Relaxed structures from a DFT study of these cases, among others:
- the reaction OH(surface) + HCl(g) → Cl(surface) + H2O(g) on hydroxylated anatase TiO2(001), with 4.7 terminal OH per nm², after replacing 0.8 OH per nm² by Cl
- the reaction OH(surface) + 1/2 Cl2(g) → Cl(surface) + 1/2 O2(g) + 1/2 H2(g) on hydroxylated anatase TiO2(001), with 4.7 terminal OH per nm², after replacing 0.8 OH per nm² by Cl
- the reaction OH(surface) + HCl(g) → Cl(surface) + H2O(g) on hydroxylated anatase TiO2(001), with 4.7 terminal OH per nm², after replacing 1.6 OH per nm² by Cl
- the reaction OH(surface) + 1/2 Cl2(g) → Cl(surface) + 1/2 O2(g) + 1/2 H2(g) on hydroxylated anatase TiO2(001), with 4.7 terminal OH per nm², after replacing 1.6 OH per nm² by Cl
- the reaction OH(surface) + HCl(g) → Cl(surface) + H2O(g) on hydroxylated anatase TiO2(001), with 4.7 terminal OH per nm², after replacing 3.1 OH per nm² by Cl
- the reaction OH(surface) + 1/2 Cl2(g) → Cl(surface) + 1/2 O2(g) + 1/2 H2(g) on hydroxylated anatase TiO2(001), with 4.7 terminal OH per nm², after replacing 3.1 OH per nm² by Cl
- the reaction OH(surface) + HCl(g) → Cl(surface) + H2O(g) on hydroxylated anatase TiO2(001), with 4.7 terminal OH per nm², after replacing 4.7 OH per nm² by Cl
- the reaction OH(surface) + 1/2 Cl2(g) → Cl(surface) + 1/2 O2(g) + 1/2 H2(g) on hydroxylated anatase TiO2(001), with 4.7 terminal OH per nm², after replacing 4.7 OH per nm² by Cl

They can include metastable forms and reference structures, such as a clean host or a free molecule. Learned potentials proposed many of the starting structures, and made any amorphous part.

The surface at one coverage (ClH11O77Ti36), relaxed in r2SCAN+rVV10 with the first 63 atoms held:
125
Lattice="11.3252 0 0 0 11.3252 0 0 0 31" pbc="T T F"
H 8.209 0.358 2
H 1.219 0.565 2.51
H 5.074 3.08 2.616
O 7.602 0.597 2.709
H 11.316 2.146 2.725
O 0.296 0.587 2.818
O 3.492 0.589 2.821
H 3.692 1.567 2.768
H 7.426 2.144 2.76
O 11.254 3.138 2.787
O 4.137 3.077 2.883
O 7.269 3.125 2.881
O 0.017 5.879 3.621
O 3.733 5.895 3.627
O 7.56 5.909 3.598
O 11.28 9.149 3.622
O 3.805 9.166 3.598
O 7.571 9.197 3.658
Ti 11.31 4.165 4.206
Ti 3.755 10.856 4.22
Ti 7.536 10.867 4.233
Ti 3.772 4.221 4.28
Ti 7.527 4.213 4.252
Ti 11.322 10.812 4.269
Ti -0.001 7.499 4.414
Ti 3.772 7.538 4.405
Ti 7.549 7.511 4.417
O 5.666 11.151 4.643
O 1.909 3.917 4.657
O 9.411 4.004 4.693
O 9.453 11.131 4.65
O 5.644 4.198 4.778
O 5.663 7.532 4.775
O 9.434 7.519 4.785
O 1.884 7.566 4.781
O 1.871 10.9 4.752
O 3.765 3.738 6.233
O 7.541 3.722 6.218
O 11.323 3.737 6.187
O 7.551 11.246 6.197
O 11.315 11.25 6.237
O 3.781 11.277 6.204
O 3.774 7.502 6.328
O 7.546 7.479 6.333
O 11.324 7.494 6.337
Ti 1.874 3.714 6.639
Ti 9.431 3.734 6.633
Ti 5.655 11.305 6.639
Ti 9.438 11.298 6.65
Ti 5.659 3.75 6.663
Ti 1.887 7.501 6.727
Ti 5.658 7.518 6.728
Ti 9.437 7.509 6.728
Ti 1.89 11.271 6.658
O 1.876 1.839 7.058
O 5.665 1.846 7.059
O 9.434 1.844 7.06
O 1.883 5.615 7.093
O 5.657 5.631 7.125
O 9.435 5.617 7.103
O 1.894 9.389 7.119
O 5.66 9.404 7.093
O 9.427 9.398 7.096
O 1.886 11.27 8.636
O 5.628 11.302 8.629
O 9.454 11.299 8.63
O 1.886 3.728 8.677
O 5.59 3.733 8.67
O 9.502 3.724 8.657
O 1.891 7.495 8.698
O 5.719 7.516 8.704
O 9.371 7.507 8.701
Ti 5.579 1.866 9.05
Ti 1.879 1.832 9.062
Ti 9.511 1.858 9.057
Ti 1.896 5.594 9.132
Ti 5.666 5.627 9.12
Ti 9.435 5.602 9.103
Ti 1.883 9.398 9.059
Ti 5.71 9.428 9.059
Ti 9.369 9.415 9.057
O 7.537 1.834 9.426
O 3.784 9.377 9.448
O 11.301 9.398 9.443
O 0.016 1.801 9.486
O 3.749 1.787 9.466
O 7.551 5.44 9.495
O 11.321 5.658 9.541
O 7.541 9.515 9.458
O 3.789 5.641 9.592
O 1.893 1.567 10.991
O 5.597 1.839 11.034
O 9.466 1.809 11.017
O 1.877 9.432 11.007
O 5.688 9.473 11.008
O 9.392 9.477 11.01
O 1.867 5.787 11.108
O 5.748 5.814 11.107
O 9.395 5.762 11.068
Ti 7.548 1.836 11.274
Ti 3.79 9.407 11.344
Ti 11.291 9.44 11.334
Ti 3.759 1.434 11.479
Ti 0.014 1.456 11.508
Ti 7.556 5.292 11.492
Ti 0 6.064 11.506
Ti 7.538 9.799 11.524
Ti 3.806 6.048 11.568
O 7.538 3.592 11.887
O 7.526 0.186 12.041
O 11.262 7.745 12.058
O 3.798 7.765 12.114
O 3.797 11.094 12.087
O 11.29 11.09 12.109
O 0.206 2.492 12.927
O 3.47 2.5 12.953
H 0.086 3.48 13.033
O 3.837 5.048 13.002
O 11.19 5.034 13.034
O 7.538 8.901 13.029
H 3.783 4.056 13.078
H 2.567 2.454 13.307
H 7.601 7.985 13.364
H 10.432 5.232 13.604
Cl 7.771 6.003 13.679

The surface at one coverage (ClH11O77Ti36), relaxed in r2SCAN+rVV10 with the first 63 atoms held:
125
Lattice="11.3252 0 0 0 11.3252 0 0 0 31" pbc="T T F"
H 8.209 0.358 2
H 1.219 0.565 2.51
H 5.074 3.08 2.616
O 7.602 0.597 2.709
H 11.316 2.146 2.725
O 0.296 0.587 2.818
O 3.492 0.589 2.821
H 3.692 1.567 2.768
H 7.426 2.144 2.76
O 11.254 3.138 2.787
O 4.137 3.077 2.883
O 7.269 3.125 2.881
O 0.017 5.879 3.621
O 3.733 5.895 3.627
O 7.56 5.909 3.598
O 11.28 9.149 3.622
O 3.805 9.166 3.598
O 7.571 9.197 3.658
Ti 11.31 4.165 4.206
Ti 3.755 10.856 4.22
Ti 7.536 10.867 4.233
Ti 3.772 4.221 4.28
Ti 7.527 4.213 4.252
Ti 11.322 10.812 4.269
Ti -0.001 7.499 4.414
Ti 3.772 7.538 4.405
Ti 7.549 7.511 4.417
O 5.666 11.151 4.643
O 1.909 3.917 4.657
O 9.411 4.004 4.693
O 9.453 11.131 4.65
O 5.644 4.198 4.778
O 5.663 7.532 4.775
O 9.434 7.519 4.785
O 1.884 7.566 4.781
O 1.871 10.9 4.752
O 3.765 3.738 6.233
O 7.541 3.722 6.218
O 11.323 3.737 6.187
O 7.551 11.246 6.197
O 11.315 11.25 6.237
O 3.781 11.277 6.204
O 3.774 7.502 6.328
O 7.546 7.479 6.333
O 11.324 7.494 6.337
Ti 1.874 3.714 6.639
Ti 9.431 3.734 6.633
Ti 5.655 11.305 6.639
Ti 9.438 11.298 6.65
Ti 5.659 3.75 6.663
Ti 1.887 7.501 6.727
Ti 5.658 7.518 6.728
Ti 9.437 7.509 6.728
Ti 1.89 11.271 6.658
O 1.876 1.839 7.058
O 5.665 1.846 7.059
O 9.434 1.844 7.06
O 1.883 5.615 7.093
O 5.657 5.631 7.125
O 9.435 5.617 7.103
O 1.894 9.389 7.119
O 5.66 9.404 7.093
O 9.427 9.398 7.096
O 1.944 3.719 8.648
O 1.909 11.293 8.648
O 5.649 11.28 8.615
O 9.402 11.298 8.632
O 5.668 3.737 8.697
O 9.358 3.729 8.658
O 1.818 7.498 8.705
O 5.661 7.516 8.698
O 9.492 7.504 8.701
Ti 9.353 1.868 9.049
Ti 1.958 1.848 9.057
Ti 5.654 1.838 9.063
Ti 1.883 5.6 9.101
Ti 5.669 5.609 9.137
Ti 9.438 5.614 9.115
Ti 1.817 9.406 9.068
Ti 5.654 9.413 9.052
Ti 9.481 9.421 9.058
O 11.309 1.833 9.425
O 3.749 9.4 9.447
O 7.555 9.384 9.442
O 3.791 1.811 9.488
O 7.522 1.781 9.468
O 11.323 5.431 9.492
O 3.769 5.657 9.546
O 11.313 9.508 9.462
O 7.562 5.649 9.594
O 5.667 1.552 10.991
O 1.913 1.806 11.017
O 9.37 1.841 11.034
O 5.651 9.447 10.998
O 1.839 9.469 11.023
O 9.459 9.47 11.008
O 1.841 5.762 11.067
O 5.64 5.802 11.118
O 9.521 5.808 11.101
Ti 11.321 1.834 11.275
Ti 3.74 9.443 11.338
Ti 7.562 9.411 11.343
Ti 7.534 1.431 11.479
Ti 3.789 1.456 11.508
Ti 0.005 5.288 11.489
Ti 3.773 6.068 11.51
Ti 11.308 9.796 11.528
Ti 7.58 6.052 11.569
O 11.314 3.589 11.887
O 11.296 0.185 12.041
O 3.716 7.75 12.064
O 7.57 7.77 12.113
O 3.736 11.092 12.114
O 7.575 11.093 12.093
O 3.982 2.496 12.923
O 7.244 2.505 12.947
H 3.858 3.483 13.032
O 3.629 5.037 13.036
O 7.615 5.051 13.002
O 11.3 8.904 13.037
H 7.56 4.059 13.078
H 6.342 2.458 13.306
H 0.037 7.986 13.367
H 2.861 5.227 13.595
Cl 0.216 6.002 13.675

The surface at one coverage (Cl2H10O76Ti36), relaxed in r2SCAN+rVV10 with the first 63 atoms held:
124
Lattice="11.3252 0 0 0 11.3252 0 0 0 31" pbc="T T F"
H 8.209 0.358 2
H 1.219 0.565 2.51
H 5.074 3.08 2.616
O 7.602 0.597 2.709
H 11.316 2.146 2.725
O 0.296 0.587 2.818
O 3.492 0.589 2.821
H 3.692 1.567 2.768
H 7.426 2.144 2.76
O 11.254 3.138 2.787
O 4.137 3.077 2.883
O 7.269 3.125 2.881
O 0.017 5.879 3.621
O 3.733 5.895 3.627
O 7.56 5.909 3.598
O 11.28 9.149 3.622
O 3.805 9.166 3.598
O 7.571 9.197 3.658
Ti 11.31 4.165 4.206
Ti 3.755 10.856 4.22
Ti 7.536 10.867 4.233
Ti 3.772 4.221 4.28
Ti 7.527 4.213 4.252
Ti 11.322 10.812 4.269
Ti -0.001 7.499 4.414
Ti 3.772 7.538 4.405
Ti 7.549 7.511 4.417
O 5.666 11.151 4.643
O 1.909 3.917 4.657
O 9.411 4.004 4.693
O 9.453 11.131 4.65
O 5.644 4.198 4.778
O 5.663 7.532 4.775
O 9.434 7.519 4.785
O 1.884 7.566 4.781
O 1.871 10.9 4.752
O 3.765 3.738 6.233
O 7.541 3.722 6.218
O 11.323 3.737 6.187
O 7.551 11.246 6.197
O 11.315 11.25 6.237
O 3.781 11.277 6.204
O 3.774 7.502 6.328
O 7.546 7.479 6.333
O 11.324 7.494 6.337
Ti 1.874 3.714 6.639
Ti 9.431 3.734 6.633
Ti 5.655 11.305 6.639
Ti 9.438 11.298 6.65
Ti 5.659 3.75 6.663
Ti 1.887 7.501 6.727
Ti 5.658 7.518 6.728
Ti 9.437 7.509 6.728
Ti 1.89 11.271 6.658
O 1.876 1.839 7.058
O 5.665 1.846 7.059
O 9.434 1.844 7.06
O 1.883 5.615 7.093
O 5.657 5.631 7.125
O 9.435 5.617 7.103
O 1.894 9.389 7.119
O 5.66 9.404 7.093
O 9.427 9.398 7.096
O 1.872 11.276 8.646
O 5.642 11.299 8.625
O 9.463 11.292 8.629
O 1.884 3.733 8.673
O 5.589 3.74 8.667
O 9.493 3.735 8.658
O 1.879 7.513 8.692
O 5.734 7.521 8.711
O 9.361 7.508 8.706
Ti 5.731 9.414 9.048
Ti 1.879 1.844 9.084
Ti 5.582 1.849 9.053
Ti 9.512 1.849 9.055
Ti 1.879 5.599 9.109
Ti 5.663 5.599 9.125
Ti 9.429 5.586 9.121
Ti 1.873 9.406 9.054
Ti 9.376 9.403 9.052
O 7.545 1.916 9.4
O 3.798 9.442 9.432
O 0.018 1.826 9.494
O 3.747 1.812 9.482
O 3.771 5.732 9.522
O 11.319 5.705 9.523
O 11.292 9.415 9.458
O 7.553 9.574 9.459
O 7.539 5.537 9.573
O 1.885 1.611 11.025
O 5.637 1.715 10.983
O 9.449 1.691 10.98
O 9.367 9.334 11.041
O 1.887 9.352 11.003
O 5.728 9.357 11.028
O 5.605 5.487 11.121
O 9.46 5.528 11.109
O 1.895 5.686 11.078
Ti 7.547 1.822 11.257
Ti 3.795 9.395 11.3
Ti 11.294 9.366 11.346
Ti 0.001 1.403 11.514
Ti 3.763 1.412 11.502
Ti 3.773 5.984 11.501
Ti 11.296 5.967 11.52
Ti 7.548 9.753 11.512
Ti 7.537 5.192 11.566
O 7.544 0.091 11.962
O 7.555 3.461 12.021
O 3.838 7.661 11.957
O 11.3 7.657 12.051
O 3.812 11.025 12.065
O 11.289 11.01 12.093
O 11.292 2.412 12.932
O 3.775 2.348 12.974
H 11.308 3.404 13.064
O 0.174 4.964 13.054
O 7.53 6.043 13.094
H 3.708 3.254 13.336
H 7.529 6.964 13.42
H 1.011 5.089 13.532
Cl 7.531 8.945 13.634
Cl 3.521 5.205 13.661

The surface at one coverage (Cl2H10O76Ti36), relaxed in r2SCAN+rVV10 with the first 63 atoms held:
124
Lattice="11.3252 0 0 0 11.3252 0 0 0 31" pbc="T T F"
H 8.209 0.358 2
H 1.219 0.565 2.51
H 5.074 3.08 2.616
O 7.602 0.597 2.709
H 11.316 2.146 2.725
O 0.296 0.587 2.818
O 3.492 0.589 2.821
H 3.692 1.567 2.768
H 7.426 2.144 2.76
O 11.254 3.138 2.787
O 4.137 3.077 2.883
O 7.269 3.125 2.881
O 0.017 5.879 3.621
O 3.733 5.895 3.627
O 7.56 5.909 3.598
O 11.28 9.149 3.622
O 3.805 9.166 3.598
O 7.571 9.197 3.658
Ti 11.31 4.165 4.206
Ti 3.755 10.856 4.22
Ti 7.536 10.867 4.233
Ti 3.772 4.221 4.28
Ti 7.527 4.213 4.252
Ti 11.322 10.812 4.269
Ti -0.001 7.499 4.414
Ti 3.772 7.538 4.405
Ti 7.549 7.511 4.417
O 5.666 11.151 4.643
O 1.909 3.917 4.657
O 9.411 4.004 4.693
O 9.453 11.131 4.65
O 5.644 4.198 4.778
O 5.663 7.532 4.775
O 9.434 7.519 4.785
O 1.884 7.566 4.781
O 1.871 10.9 4.752
O 3.765 3.738 6.233
O 7.541 3.722 6.218
O 11.323 3.737 6.187
O 7.551 11.246 6.197
O 11.315 11.25 6.237
O 3.781 11.277 6.204
O 3.774 7.502 6.328
O 7.546 7.479 6.333
O 11.324 7.494 6.337
Ti 1.874 3.714 6.639
Ti 9.431 3.734 6.633
Ti 5.655 11.305 6.639
Ti 9.438 11.298 6.65
Ti 5.659 3.75 6.663
Ti 1.887 7.501 6.727
Ti 5.658 7.518 6.728
Ti 9.437 7.509 6.728
Ti 1.89 11.271 6.658
O 1.876 1.839 7.058
O 5.665 1.846 7.059
O 9.434 1.844 7.06
O 1.883 5.615 7.093
O 5.657 5.631 7.125
O 9.435 5.617 7.103
O 1.894 9.389 7.119
O 5.66 9.404 7.093
O 9.427 9.398 7.096
O 1.885 3.728 8.637
O 5.621 11.296 8.624
O 9.499 11.291 8.646
O 5.722 3.724 8.679
O 9.358 3.73 8.661
O 1.89 7.492 8.701
O 5.654 7.532 8.698
O 9.419 7.507 8.689
O 1.841 11.292 8.663
Ti 1.825 1.847 9.06
Ti 5.719 1.841 9.076
Ti 9.436 1.847 9.084
Ti 1.969 5.597 9.089
Ti 5.649 5.608 9.096
Ti 9.356 5.595 9.082
Ti 1.826 9.409 9.073
Ti 5.641 9.424 9.054
Ti 9.489 9.408 9.065
O 3.762 1.891 9.442
O 3.746 9.385 9.443
O 7.548 9.462 9.446
O 7.56 1.761 9.509
O 11.313 1.97 9.47
O 3.795 5.593 9.481
O 11.309 5.611 9.48
O 7.527 5.709 9.506
O 11.322 9.326 9.483
O 5.655 1.674 11.028
O 1.848 1.792 11.044
O 9.466 1.775 11.039
O 9.453 9.327 11.016
O 1.86 9.422 11.045
O 5.629 9.485 11.012
O 1.923 5.571 11.065
O 9.376 5.635 11.077
O 5.667 5.671 11.073
Ti 3.771 1.999 11.31
Ti 0.006 5.622 11.328
Ti 3.74 9.209 11.33
Ti 7.556 9.425 11.333
Ti 7.569 1.456 11.525
Ti 11.314 2.195 11.502
Ti 7.543 6.024 11.52
Ti 11.319 9.024 11.535
Ti 3.819 5.609 11.595
O 3.804 3.671 11.719
O 3.743 7.537 11.743
O 11.269 3.875 12.007
O 0.015 7.302 12.046
O 7.488 7.716 12.038
O 7.608 11.074 12.098
Cl 3.715 11.259 12.737
O 7.572 2.476 12.95
O 11.304 9.984 13
O 11.323 1.249 13.092
H 7.546 3.469 13.068
O 7.404 5.045 13.076
H 0.014 10.97 13.134
H 6.584 5.205 13.578
H 10.835 1.599 13.845
Cl 4.149 5.587 13.862

The surface at one coverage (Cl4H8O74Ti36), relaxed in r2SCAN+rVV10 with the first 63 atoms held:
122
Lattice="11.3252 0 0 0 11.3252 0 0 0 31" pbc="T T F"
H 8.209 0.358 2
H 1.219 0.565 2.51
H 5.074 3.08 2.616
O 7.602 0.597 2.709
H 11.316 2.146 2.725
O 0.296 0.587 2.818
O 3.492 0.589 2.821
H 3.692 1.567 2.768
H 7.426 2.144 2.76
O 11.254 3.138 2.787
O 4.137 3.077 2.883
O 7.269 3.125 2.881
O 0.017 5.879 3.621
O 3.733 5.895 3.627
O 7.56 5.909 3.598
O 11.28 9.149 3.622
O 3.805 9.166 3.598
O 7.571 9.197 3.658
Ti 11.31 4.165 4.206
Ti 3.755 10.856 4.22
Ti 7.536 10.867 4.233
Ti 3.772 4.221 4.28
Ti 7.527 4.213 4.252
Ti 11.322 10.812 4.269
Ti -0.001 7.499 4.414
Ti 3.772 7.538 4.405
Ti 7.549 7.511 4.417
O 5.666 11.151 4.643
O 1.909 3.917 4.657
O 9.411 4.004 4.693
O 9.453 11.131 4.65
O 5.644 4.198 4.778
O 5.663 7.532 4.775
O 9.434 7.519 4.785
O 1.884 7.566 4.781
O 1.871 10.9 4.752
O 3.765 3.738 6.233
O 7.541 3.722 6.218
O 11.323 3.737 6.187
O 7.551 11.246 6.197
O 11.315 11.25 6.237
O 3.781 11.277 6.204
O 3.774 7.502 6.328
O 7.546 7.479 6.333
O 11.324 7.494 6.337
Ti 1.874 3.714 6.639
Ti 9.431 3.734 6.633
Ti 5.655 11.305 6.639
Ti 9.438 11.298 6.65
Ti 5.659 3.75 6.663
Ti 1.887 7.501 6.727
Ti 5.658 7.518 6.728
Ti 9.437 7.509 6.728
Ti 1.89 11.271 6.658
O 1.876 1.839 7.058
O 5.665 1.846 7.059
O 9.434 1.844 7.06
O 1.883 5.615 7.093
O 5.657 5.631 7.125
O 9.435 5.617 7.103
O 1.894 9.389 7.119
O 5.66 9.404 7.093
O 9.427 9.398 7.096
O 1.844 3.727 8.62
O 5.626 11.295 8.626
O 9.459 11.285 8.637
O 5.744 3.736 8.663
O 9.376 3.732 8.654
O 1.949 7.491 8.718
O 5.579 7.527 8.715
O 9.445 7.514 8.696
O 1.888 11.293 8.663
Ti 1.865 1.843 9.027
Ti 5.728 1.844 9.04
Ti 9.386 1.85 9.045
Ti 1.941 5.585 9.092
Ti 5.662 5.61 9.109
Ti 9.373 5.601 9.081
Ti 1.872 9.388 9.107
Ti 5.575 9.417 9.08
Ti 9.539 9.409 9.081
O 11.299 1.828 9.415
O 3.781 1.919 9.401
O 7.535 9.448 9.447
O 7.556 1.742 9.452
O 3.792 5.523 9.538
O 11.305 5.637 9.459
O 7.533 5.752 9.5
O 0.034 9.397 9.474
O 3.744 9.518 9.521
O 5.685 1.77 10.984
O 1.862 1.944 10.97
O 9.417 1.855 11.012
O 1.873 5.408 11.04
O 9.473 9.381 11.041
O 5.701 5.51 11.099
O 9.387 5.527 11.075
O 1.911 9.361 11.131
O 5.603 9.445 11.051
Ti 11.304 1.655 11.309
Ti 3.785 1.881 11.277
Ti 11.314 5.748 11.327
Ti 7.547 9.428 11.287
Ti 7.552 1.472 11.509
Ti 3.785 5.205 11.549
Ti 7.531 5.975 11.522
Ti 3.745 9.799 11.527
Ti 0.007 9.365 11.636
O 0.034 7.427 11.7
O 0.039 11.313 11.704
O 7.508 7.666 11.896
O 3.695 0.161 11.951
O 7.571 11.091 12.027
O 3.831 3.495 12.084
Cl 11.267 3.669 12.746
O 7.528 2.367 13.009
O 3.725 6.131 13.026
H 7.557 3.279 13.363
H 3.768 7.052 13.355
Cl 3.889 9.011 13.647
Cl 7.593 5.246 13.67
Cl 11.19 9.371 13.859

The surface at one coverage (Cl6H6O72Ti36), relaxed in r2SCAN+rVV10 with the first 63 atoms held:
120
Lattice="11.3252 0 0 0 11.3252 0 0 0 31" pbc="T T F"
H 8.209 0.358 2
H 1.219 0.565 2.51
H 5.074 3.08 2.616
O 7.602 0.597 2.709
H 11.316 2.146 2.725
O 0.296 0.587 2.818
O 3.492 0.589 2.821
H 3.692 1.567 2.768
H 7.426 2.144 2.76
O 11.254 3.138 2.787
O 4.137 3.077 2.883
O 7.269 3.125 2.881
O 0.017 5.879 3.621
O 3.733 5.895 3.627
O 7.56 5.909 3.598
O 11.28 9.149 3.622
O 3.805 9.166 3.598
O 7.571 9.197 3.658
Ti 11.31 4.165 4.206
Ti 3.755 10.856 4.22
Ti 7.536 10.867 4.233
Ti 3.772 4.221 4.28
Ti 7.527 4.213 4.252
Ti 11.322 10.812 4.269
Ti -0.001 7.499 4.414
Ti 3.772 7.538 4.405
Ti 7.549 7.511 4.417
O 5.666 11.151 4.643
O 1.909 3.917 4.657
O 9.411 4.004 4.693
O 9.453 11.131 4.65
O 5.644 4.198 4.778
O 5.663 7.532 4.775
O 9.434 7.519 4.785
O 1.884 7.566 4.781
O 1.871 10.9 4.752
O 3.765 3.738 6.233
O 7.541 3.722 6.218
O 11.323 3.737 6.187
O 7.551 11.246 6.197
O 11.315 11.25 6.237
O 3.781 11.277 6.204
O 3.774 7.502 6.328
O 7.546 7.479 6.333
O 11.324 7.494 6.337
Ti 1.874 3.714 6.639
Ti 9.431 3.734 6.633
Ti 5.655 11.305 6.639
Ti 9.438 11.298 6.65
Ti 5.659 3.75 6.663
Ti 1.887 7.501 6.727
Ti 5.658 7.518 6.728
Ti 9.437 7.509 6.728
Ti 1.89 11.271 6.658
O 1.876 1.839 7.058
O 5.665 1.846 7.059
O 9.434 1.844 7.06
O 1.883 5.615 7.093
O 5.657 5.631 7.125
O 9.435 5.617 7.103
O 1.894 9.389 7.119
O 5.66 9.404 7.093
O 9.427 9.398 7.096
O 1.821 3.723 8.618
O 9.455 3.717 8.645
O 5.601 11.294 8.642
O 9.418 11.292 8.639
O 5.686 3.727 8.657
O 1.885 7.496 8.707
O 5.667 7.522 8.702
O 9.439 7.517 8.705
O 1.953 11.289 8.671
Ti 1.924 1.846 9.046
Ti 9.429 1.844 9.046
Ti 1.856 5.596 9.043
Ti 5.601 1.841 9.05
Ti 5.762 5.618 9.071
Ti 9.377 5.6 9.068
Ti 1.888 9.41 9.126
Ti 5.591 9.42 9.097
Ti 9.527 9.414 9.103
O 0 1.787 9.434
O 7.523 1.847 9.445
O 3.781 5.57 9.406
O 7.569 5.61 9.443
O 11.3 5.65 9.444
O 3.763 1.953 9.456
O 3.763 9.328 9.524
O 0.028 9.424 9.497
O 7.54 9.415 9.481
O 5.604 1.77 11.037
O 9.43 1.855 11.015
O 1.894 1.997 11.009
O 1.861 5.475 11
O 5.702 5.627 11.039
O 9.424 5.531 11.065
O 1.92 9.435 11.143
O 5.624 9.449 11.083
O 9.459 9.485 11.072
Ti 0.008 1.69 11.328
Ti 7.512 2.014 11.329
Ti 3.796 5.58 11.251
Ti 11.311 5.793 11.33
Ti 7.543 9.23 11.328
Ti 3.764 2.224 11.501
Ti 7.568 5.623 11.633
Ti 3.762 9.017 11.576
Ti 0.008 9.419 11.648
O 7.485 3.674 11.731
O 0.026 7.472 11.69
O 7.57 7.538 11.675
O 0.067 0.035 11.753
O 3.711 7.295 11.862
O 3.85 3.896 11.99
Cl 7.547 11.316 12.731
Cl 11.291 3.72 12.752
Cl 3.588 1.295 13.476
Cl 3.944 9.563 13.706
Cl 7.637 5.634 13.861
Cl 11.168 9.38 13.868

The surface at one coverage (Cl6H6O72Ti36), relaxed in r2SCAN+rVV10 with the first 63 atoms held:
120
Lattice="11.3252 0 0 0 11.3252 0 0 0 31" pbc="T T F"
H 8.209 0.358 2
H 1.219 0.565 2.51
H 5.074 3.08 2.616
O 7.602 0.597 2.709
H 11.316 2.146 2.725
O 0.296 0.587 2.818
O 3.492 0.589 2.821
H 3.692 1.567 2.768
H 7.426 2.144 2.76
O 11.254 3.138 2.787
O 4.137 3.077 2.883
O 7.269 3.125 2.881
O 0.017 5.879 3.621
O 3.733 5.895 3.627
O 7.56 5.909 3.598
O 11.28 9.149 3.622
O 3.805 9.166 3.598
O 7.571 9.197 3.658
Ti 11.31 4.165 4.206
Ti 3.755 10.856 4.22
Ti 7.536 10.867 4.233
Ti 3.772 4.221 4.28
Ti 7.527 4.213 4.252
Ti 11.322 10.812 4.269
Ti -0.001 7.499 4.414
Ti 3.772 7.538 4.405
Ti 7.549 7.511 4.417
O 5.666 11.151 4.643
O 1.909 3.917 4.657
O 9.411 4.004 4.693
O 9.453 11.131 4.65
O 5.644 4.198 4.778
O 5.663 7.532 4.775
O 9.434 7.519 4.785
O 1.884 7.566 4.781
O 1.871 10.9 4.752
O 3.765 3.738 6.233
O 7.541 3.722 6.218
O 11.323 3.737 6.187
O 7.551 11.246 6.197
O 11.315 11.25 6.237
O 3.781 11.277 6.204
O 3.774 7.502 6.328
O 7.546 7.479 6.333
O 11.324 7.494 6.337
Ti 1.874 3.714 6.639
Ti 9.431 3.734 6.633
Ti 5.655 11.305 6.639
Ti 9.438 11.298 6.65
Ti 5.659 3.75 6.663
Ti 1.887 7.501 6.727
Ti 5.658 7.518 6.728
Ti 9.437 7.509 6.728
Ti 1.89 11.271 6.658
O 1.876 1.839 7.058
O 5.665 1.846 7.059
O 9.434 1.844 7.06
O 1.883 5.615 7.093
O 5.657 5.631 7.125
O 9.435 5.617 7.103
O 1.894 9.389 7.119
O 5.66 9.404 7.093
O 9.427 9.398 7.096
O 1.875 3.722 8.646
O 9.412 3.731 8.644
O 5.633 11.3 8.634
O 9.433 11.291 8.647
O 5.68 3.727 8.657
O 1.867 7.505 8.695
O 5.654 7.521 8.706
O 9.447 7.504 8.693
O 1.909 11.28 8.654
Ti 1.814 1.837 9.062
Ti 5.66 1.851 9.052
Ti 9.505 1.855 9.065
Ti 1.95 5.6 9.075
Ti 5.583 5.612 9.089
Ti 9.429 5.6 9.067
Ti 1.884 9.403 9.075
Ti 5.727 9.424 9.079
Ti 9.361 9.408 9.077
O 7.556 1.813 9.447
O 11.322 1.841 9.43
O 3.762 1.879 9.444
O 7.544 9.419 9.445
O 0.001 5.582 9.461
O 3.767 5.603 9.452
O 7.534 5.64 9.467
O 3.779 9.381 9.469
O 11.312 9.436 9.464
O 1.859 1.746 11.037
O 5.66 1.842 11.028
O 9.462 1.945 11.041
O 5.63 5.522 11.075
O 9.429 5.611 11.054
O 1.904 5.71 11.058
O 9.406 9.31 11.059
O 1.883 9.4 11.063
O 5.682 9.512 11.061
Ti 7.574 1.674 11.325
Ti 3.749 2.019 11.323
Ti 0.015 5.444 11.337
Ti 7.517 5.798 11.339
Ti 3.796 9.222 11.342
Ti 11.294 9.574 11.34
Ti 0.003 1.846 11.627
Ti 3.759 5.62 11.642
Ti 7.544 9.402 11.638
O 7.624 0.008 11.728
O 3.702 3.686 11.72
O 0.067 3.771 11.716
O 3.851 7.548 11.722
O 7.472 7.475 11.712
O 11.243 11.246 11.728
Cl 7.544 3.723 12.74
Cl 11.315 7.507 12.74
Cl 3.769 11.295 12.74
Cl 0.05 1.857 13.859
Cl 3.696 5.609 13.871
Cl 7.538 9.397 13.869
